Calculated properties

Q: What does r2SCAN give for ZnO grown in a hydrogen ambient (10^−0.5 bar, 1000 °C, anion share 0.9) with Li at a doping level of 10^18.3 cm⁻³ and given a post-growth anneal at 800 °C (remark: hydrogen from H2 or its compound with the anion, whichever gives it the lower chemical potential)?
A: The 300 K Fermi level is 0.164 eV, the log₁₀ of the solubility C_sol in cm⁻³ is 20.82 and the chemical-potential supersaturation is -1.07 eV.